First-principles data

## AgAsSe2 (space group P3m1)
HSE06@PBE results
calculated band gap E$_g$: 0.77 eV
expt.: AgAsSe2 (rocksalt (B1), Fm-3m): band gap 0.9 eV